Calculated properties

When SiH3Cl(ad) → SiH2Cl(ad) + H(ad) on Ni/Si-terminated NiSi(111) precovered with PF3 at 2.6 × 10¹⁴ cm⁻² (1.16 nm² surface supercell) is calculated with rev-vdW-DF2 (remark: not checked against measurements; an adsorbed state may be short-lived), the energy of reaction with all species adsorbed separately is -1.40 eV.

When Ge(OH)3–OGe(OH)3 + H3O⁺(aq) (Ge–O acid hydrolysis, GeO2 cluster model) (1 M etchant, 2 more waters treated explicitly, associative channel) is calculated with LC-ωPBE-D3(BJ)/SMD//B3LYP-D4 (remark: this method missed its lab check; probably too high, as the hydronium must stay beside the bond), the Gibbs free energy of association of the separated reactants into the reactant complex at 25 °C is 17.4 kJ mol⁻¹, the Gibbs free energy of the first transition state (Ge-O bond formation) relative to the separated reactants at 25 °C is 44.3 kJ mol⁻¹, the Gibbs free energy of the first intermediate (adduct) relative to the separated reactants at 25 °C is 41.9 kJ mol⁻¹, the Gibbs free energy of the second intermediate (adduct) relative to the separated reactants at 25 °C is 48.5 kJ mol⁻¹ and the Gibbs free energy of the product complex relative to the separated reactants at 25 °C is 24.0 kJ mol⁻¹.

We ran r2SCAN with HSE06 band edges on Sr_{B} in cubic BAs (remark: not converged with the cell's size; this method missed its lab check) and found that its (+1/0) charge transition level above the VBM is 0.40 eV and its (+1/0) charge transition level below the CBM is 1.43 eV.

We ran ωB97M-V//ωB97X-D3(BJ) on gaseous CoCp(vtms) (name: (cyclopentadienyl)(vinyltrimethylsilane)cobalt) (remark: not checked against measurements; a ground state's spin is unsure) and found that its first adiabatic ionization energy is 6.46 eV.

We ran harmonic transition-state theory on RPBE//rev-vdW-DF2 on the reaction HI* → H* + I* on Si-terminated TaSi2(10-12) precovered with 6.5 I per nm² (1.53 nm² surface supercell) (remark: the barrier may be too high, as the path starts above the reactants' lowest state; the layer rearranges into a higher form than its reference, and a lower one may exist; the search may have missed a lower arrangement of the layer) and found that its log10 γ (reaction probability per gas-phase collision with the surface, no blocking by the layer, 300 °C) is -16.5.

We ran r2SCAN molecular dynamics on the O knock-on in cubic MgO (Fm-3m) (PKA coordinated by 6 Mg, 184-atom supercell, 0 K, recoil direction [0.63 1 -0.58], 40° from the direction to a bonded neighbor, impact parameter 0.9 Å with the Mg atom 3.5 Å ahead) (remark: this method missed its lab check in oxides) and found that its threshold displacement energy for any permanent damage is 77.5 eV and its threshold displacement energy for Frenkel pair formation (not necessarily involving the struck atom) is 77.5 eV.

When the C_{N}–V_{N} complex in β-Si3N4 (N sites with 3 Si ligands, mean bond length 1.73 Å, and 3 Si ligands, mean bond length 1.74 Å, net spin moment 0 μB when the charge is +2 and 1 μB when it is +1, metastable geometry at charge +1) is calculated with r2SCAN + one-dimensional multiphonon theory with HSE06 coupling (remark: one charge is never the lowest (negative U); such values missed their lab check badly, and real capture can be far faster), the direct non-radiative multiphonon capture cross-section for holes at 300 K, defect initially in charge state +1 is 3.5e-20 cm².

When a shorted capacitor of tetragonal (P42/nmc) ZrO2 (100) between RuAl(110) electrodes (8 cation planes thick, clamped to the polar phase's lattice, pseudocubic indices, fourfold axis in the plane along the polar phase's long axis, CsCl-type RuAl strained to fit the film, abrupt single-domain model, planes counted from an interface, mean of both sides) is calculated with r2SCAN+rVV10 (remark: not checked against measurements), the Fermi-level density of states of cation layer 1 is 0.080 per eV per cation, the Fermi-level density of states of cation layer 2 is 0.0050 per eV per cation, the Fermi-level density of states of cation layer 3 is 0.00032 per eV per cation and the Fermi-level density of states of cation layer 4 is 3.05e-05 per eV per cation.

When As_{i} in zinc-blende ZnS is calculated with r²SCAN (remark: the guest may have taken a host atom's site), the Q_Bader(As), q = +3 is 0.87 e.

When SiH2I2 + SiCl4 → SiHClI2 + SiHCl3 (gas-phase ligand exchange) is calculated with ωB97X-D3(BJ), the reaction entropy ΔSr (298 K, 1 bar) is 19.2 J/(mol K) and the zero-point energy correction to the reaction enthalpy is 1.3 kJ mol⁻¹.

When the etch step (*GeH)(*Si)2Si(OH) + HF(g) + HF(g) → (*GeH)(*Si)SiF(OH) + *SiH + HF(g) (HF breaking the Si-Si back bond, with a second HF as the proton's relay) on (100)-oriented Si0.5Ge0.5 with every surface dimer passivated as Si–OH and Ge–H, on alternate sides of the dimer row (central Si, starting bonds to O/Si/Si/Ge = 1.66/2.35/2.36/2.47 Å, dissociation of the 2.35 Å bond, 1.22 nm² per cell) is calculated with r2SCAN+rVV10 (remark: not checked against measurements; a better way to the gas may need less; one random arrangement of the alloy), the desorption energy E_des of the volatile product is 0.56 eV.

We ran HISS on the Sn_{Hf}–H_{i} complex in m-HfO2 (μ_tot(q = +1) = 0 μB, μ_tot(q = 0) = 1 μB) (remark: one charge is never the lowest (negative U); such values missed their lab check) and found that its E(q = +1, Req of q = 0) − E(q = +1, Req of q = +1) is 1.54 eV, its Huang-Rhys parameter for charge state +1, from the relaxed geometry of charge state 0 is 28, its effective phonon energy ħΩ in charge state +1, along the +1/0 configuration coordinate is 51 meV, its E(q = 0, Req of q = +1) − E(q = 0, Req of q = 0) is 1.29 eV, its Huang-Rhys parameter for charge state 0, from the relaxed geometry of charge state +1 is 27 and its effective phonon energy ħΩ in charge state 0, along the +1/0 configuration coordinate is 43 meV.

When gaseous InMe3(OMe2) (name: (dimethyl ether)trimethylindium) is calculated with binary-encounter-Bethe (BEB) theory on G0W0 levels//ωB97X-D3(BJ) (remark: not checked against measurements), the total ionization cross section at an incident electron energy of 10 eV is 0.450 Å², the total ionization cross section at an incident electron energy of 12 eV is 1.23 Å², the total ionization cross section at an incident electron energy of 15 eV is 3.54 Å², the total ionization cross section at an incident electron energy of 20 eV is 8.41 Å², the total ionization cross section at an incident electron energy of 30 eV is 15.6 Å² and the total ionization cross section at an incident electron energy of 50 eV is 21.6 Å².

When cubic RuSi (Pm-3m) (under [221] uniaxial tensile stress) is calculated with GGA-PBEsol (remark: past the first instability in r2SCAN), the true stress σ at a tensile strain of 22.5% is 23.2 GPa, the true stress σ at a tensile strain of 25% is 23.3 GPa, the true stress σ at a tensile strain of 27.5% is 23.2 GPa, the true stress σ at a tensile strain of 30% is 22.9 GPa and the true stress σ at a tensile strain of 32.5% is 22.7 GPa.

We ran GGA-PBEsol on the band of the B-Cl stretch of Cl bonded to B and Mo (mixed with the symmetric Mo-B stretch of B bonded to two Cl and three Mo; one mode per cell) at the reacting site after the step BCl3 → BCl2* + Cl* on clean Mo(110) surface (1.1 nm² supercell) (remark: not checked against measurements; the product may have lower forms) and found that its per-cell infrared absorption intensity for light polarized normal to the surface is 18 km/mol.

When one impact of a neutral 50 eV Ar atom on reconstructed F-terminated a-SiO2 surface (tilted 30° from normal incidence, impact parameter 1.24 Å relative to O 2.6 Å under the top and 1.90 Å relative to Si 4.0 Å under the top, 0 K, at the instant of greatest force acting on the projectile) is calculated with r2SCAN+rVV10 on r2SCAN geometries (remark: not checked against measurements; one trajectory, not a mean; a learned potential made the glass), the potential energy U, with U = 0 for the slab at rest and the projectile infinitely far away is 7.65 eV.

When the reaction Al(CH3)(Cp)* → Al(Cp)* + CH3* on Al/Cu-terminated η2-CuAl(001) (axes b < c < a) is calculated with optB88-vdW//rev-vdW-DF2 (remark: the same calculation in rev-vdW-DF2 missed its lab check), the intrinsic activation energy of the surface step, from the adsorbed reactant is 0.46 eV.

We ran harmonic free energies on RPBE//rev-vdW-DF2 on AlF adsorbed on Ir(100) (1.19 nm² surface supercell) (remark: not checked against measurements; rough, and ignores reactions; a lower bound, as no denser layer was counted) and found that its θeq at 200 °C and 10 Pa AlF is 13.4 per nm² and its θeq at 300 °C and 10 Pa AlF is 13.4 per nm².

When the intermediate in the aqueous oxidation of the Si-Ge bond of Si(GeH3)2(OH)-GeH3 (a cluster model of SiGe) by H2O2 with NH3 (3 further explicit waters, etchant at 1 mol/L, its parts already together, multistep oxidation; at this point: adduct) is calculated with ωB97M-V/SMD//B3LYP-D4, the Si(central)–Ge(leaving) Wiberg index is 0.86, the IAO charge on the central Si atom is 0.87 e and the net atomic charge of the leaving Ge from IAO population analysis is 0.13 e.

When Al-N bond breaking by OH⁻(aq) in AlN modeled as an Al(OH)2(H2O)-NH2 cluster (with 3 extra water molecules treated explicitly, 1 mol L⁻¹ etchant, via hydrolysis) is calculated with LC-ωPBE-D3(BJ)/SMD//B3LYP-D4 (remark: this method missed its lab check; the change with temperature is unreliable; the metal has fewer neighbors than in many solids, so may react far more easily than its film; the metal may hold too few waters; ωB97M-V's barriers on metals are below measured ones), the log10 k (Eyring, per bond, k in s⁻¹, 80 °C, 1 M etchant) is 11.6.

We ran LAK on r2SCAN geometries on an In atom (bonded to 5 O at 2.02 to 2.23 Å) in amorphous In-Zn-O with In:Zn = 5:1 (pristine, quenched model 6) (remark: such values missed their lab check, which had only other elements; a learned potential made the glass) and found that its ¹¹⁵In NQCC (C_Q) is 164 MHz.

When the Mg_{Si}–Sc_{Si} complex in 4H-SiC (4H polytype, charge -1, spin 1, on the hexagonal site of Si and the quasi-cubic site of Si, about C1 symmetry, nucleus: Si with 4 C at 1.81 to 1.89 Å, 1.81 Å from the atom with the most spin) is calculated with r2SCAN on HSE06 geometries (remark: the ground state is unsure), the site spin magnetisation (Voronoi-cell integration) is 0.002 electrons.

When oxygen interstitial near the heterointerface of an amorphous SiO2 film on amorphous InGaZnO4 (4.7 Å into the amorphous InGaZnO4 from interface 1, bonded to 1 Ga + 1 In + 1 O at charge +2, bonded to 2 Ga + 2 In at charge -2, Fermi level at the VBM of amorphous InGaZnO4, against O2 molecules) is calculated with r²SCAN (remark: one site in one model; the defect moves or rebonds away from this site; not checked against measurements), the ΔHf (q = 0) is 0.88 eV.

When the reaction Si-O + NH3 → Si-NH2 + H-O of one molecule with one Si-O bond in amorphous CaMgSi2O6 (at one 1.6 Å bond picked as typical, with the attacked Si bonded to 4 O, and the leaving O to 1 Si, 1 Mg and 1 Ca at angles of 118° and 144° to the bond) is calculated with rev-vdW-DF2 on r2SCAN+rVV10 geometries (remark: barely checked against measurements; a learned potential made the glass; other bonds change too; probably about 0.2 eV too low, to judge by coupled cluster on molecules; the search is unsure in glasses with a metal; leaves out any barrier to the bond's final parting), the ETS (vs. free gas + empty glass) is 2.10 eV.